Computed values

Task: estimate the DFT (PBEsol) result for Sc2FeCo3 in R-3m (+1.6% equibiaxial strain in (0001)) (remark: doubtful).
Answer: total magnetic moment per atom 0.64 μB per atom

Task: estimate the DFT (PBEsol) result for IrCuO3 in C2/m (remark: doubtful: the average over energy may be far from the value at the Fermi level itself, and can even change the other way).
Answer: DOS within ~0.2 eV of E_F 0.701 states/eV per atom

Task: estimate the DFT (PBEsol) result for AgC2N3 in Pnma (-2.4% equibiaxial strain in (100)).
Answer: directional harmonic mean hole mass ⟨1/m_h*⟩⁻¹ 1.143 m_e, energy relative to the unstrained structure 1.263 meV atom⁻¹ and mean in-plane normal stress in the tension-positive convention -0.339 GPa

Q: What does r2SCAN meta-GGA give for a nanosheet of CrOCl (uniaxial ΔL/L_0 = -1% along the in-plane direction orthogonal to a shortest lattice vector) (remark: doubtful)?
A: The theoretical electronic band gap is 1.50 eV.

Task: estimate the r2SCAN meta-GGA result for Tl2CdPbS4 in I-42m.
Answer: directional harmonic mean hole mass ⟨1/m_h*⟩⁻¹ 0.583 m_e, VRH shear modulus G 12.65 GPa, Young's modulus E in the Hill approximation 33.22 GPa, elastic tensor component C11 47.50 GPa and elastic tensor component C12 16.10 GPa

Task: estimate the DFT (PBEsol) result for CuInSn in P4mm (at 4 gigapascals).
Answer: DOS within ~0.2 eV of E_F 0.395 states/eV per atom

Q: What does MACE-MPA-0 (machine-learned potential) give for Sc2InP in R-3m?
A: The VRH shear modulus G is 41.67 GPa, the Young's modulus E in the Hill approximation is 103.7 GPa, the elastic tensor component C11 is 124.3 GPa, the elastic tensor component C12 is 34.05 GPa, the elastic tensor component C13 is 40.73 GPa and the elastic tensor component C33 is 128.7 GPa.

Task: estimate the r²SCAN+SOC result for Ca2Pt2GaSn3 in Cm.
Answer: DOS within ~0.2 eV of E_F 0.299 states/eV per atom

Task: estimate the MN15 result for NiCl2 in P21/c.
Answer: theoretical minimum direct band gap 5.054 eV
When NiCl2 (R-3m) is measured, the band gap is 4.7 eV.

Q: What does DFT (PBEsol) give for Rb3AlF6 in I4/m?
A: The V/N is 17.2 Å³ per atom.

Task: estimate the DFT (PBEsol) result for Pb2FeTaO6 in P4/mmm (-2.4% equibiaxial strain in (110)) (remark: not the ground state).
Answer: total magnetic moment per atom 0.28 μB per atom

Q: What does DFT-LDA give for C14F8S2 in P21/c (remark: doubtful: it relaxed to a cell whose proportions differ from the given one's by over 8%)?
A: The formation energy is -0.56 eV atom⁻¹.

Task: estimate the MACE-MPA-0 (machine-learned potential) result for Ga4As3Bi in P-43m (sheared by +1.5% between the [001] and [110] axes).
Answer: energy relative to the unstrained structure 0.592 meV atom⁻¹ and shearing stress 0.487 GPa

Task: estimate the DFT (PBEsol) result for MoCo2Pt in I4/mmm (at 5 GPa).
Answer: DOS within ~0.4 eV of E_F 1.173 states/eV per atom and maximum atom-resolved spin moment 0.882 μB

Q: What does DFT (PBEsol) give for BaIrSiO6 in P312 (on the lattice of BaIrGeO6)?
A: The DOS within ~0.2 eV of E_F is 0.619 states/eV per atom, the spin polarisation of the electronic states near the Fermi level is 24.68 % and the maximum atom-resolved spin moment is 0.692 μB.

Task: estimate the MN15 result for Sc3InGaN5 in Imm2.
Answer: theoretical electronic band gap 3.67 eV

Q: What does HSE06 hybrid DFT give for IrMn3Ag2 in Pm?
A: The DOS within ~0.2 eV of E_F is 0.389 states/eV per atom, the spin polarisation of the electronic states near the Fermi level is -15.20 % and the maximum atom-resolved spin moment is 4.524 μB.

Q: What does SOGGA give for Ru6CoNi3 in P4mm (-1.2% biaxial strain in the (001) plane) (remark: doubtful)?
A: The total magnetic moment per atom is 0.09 μB per atom.

Q: What does r2SCAN meta-GGA give for Mn2TiS4 in Cm (+0.8% equibiaxial strain in (001))?
A: The unit-cell parameter a is 13.28 Å, the lattice parameter b is 3.567 Å, the lattice parameter c is 6.259 Å, the density is 3.611 g/cm3, the average nearest-neighbor distance is 2.452 Å and the shortest S–neighbor distance in the first coordination shell is 2.408 Å.

Task: estimate the DFT-LDA result for Y2Pt4ZnPb3 in P-4m2.
Answer: formation energy -0.48 eV atom⁻¹

Q: What does optB88-vdW give for MnFe2Pt2Pd5 in P4mm (lattice parameters set to MnFe2Pt2Ni5 values)?
A: The total magnetic moment per atom is 0.73 μB per atom.

Q: What does r²SCANh give for B2Al2P3Sb in Cm?
A: The V/N is 17.5 Å³ per atom.

Q: What does MGGAC give for FeNi3S4 in P-43m (+3% biaxial strain in the (001) plane) (remark: doubtful)?
A: The total magnetic moment per atom is 0.00 μB per atom.

Q: What does OFR2 give for Ba2Co3O5 in Immm?
A: The DOS within ~0.2 eV of E_F is 0.419 states/eV per atom, the spin polarisation of the electronic states near the Fermi level is -37.81 % and the maximum atom-resolved spin moment is 2.369 μB.

Task: estimate the r2SCAN meta-GGA result for Ti3Nb3Ge4 in Amm2 (-2% equibiaxial strain in (001)).
Answer: maximum distance from Nb to its first-shell neighbors 2.730 Å and out-of-plane strain normal to (001) 1.448 %

Q: What does HISS give for Ca2V3O8 in C2/m (+1.5% equibiaxial strain in (001))?
A: The theoretical electronic band gap is 3.80 eV.

Q: What does DFT (PBEsol) give for Mn6PtPd in Fm-3m?
A: The V/N is 11.5 Å³ per atom.

Q: What does HSE06 hybrid DFT give for ScAgSe2 in C2/m?
A: The theoretical electronic band gap is 2.04 eV.

Q: What does DFT (PBEsol) give for Ni2Ge in P-62m (-1% equibiaxial strain in (0001))?
A: The DOS within ~0.2 eV of E_F is 0.361 states/eV per atom, the energy relative to the unstrained structure is 1.413 meV atom⁻¹ and the mean in-plane normal stress in the tension-positive convention is -2.002 GPa.

Task: estimate the HSE06 hybrid DFT result for PdFeCl4 in I-4 (ferromagnetic alignment).
Answer: theoretical electronic band gap 1.65 eV

Q: What does HSE06 hybrid DFT give for CsRbSn2O3 in R-3m?
A: The theoretical electronic band gap is 1.85 eV.

Q: What does optPBE-vdW give for Pd2PtSn4 in C2/m (lattice parameters set to Pd2NiSn4 values)?
A: The DOS within ~0.2 eV of E_F is 0.374 states/eV per atom.